DFT results

[r2SCAN with HSE06 band edges] YScO2Se (P21/m), Mg on Sc's site, in the growth that favours it most (remark: further charges may be stable): defect formation energy at mid-gap = 0.16 eV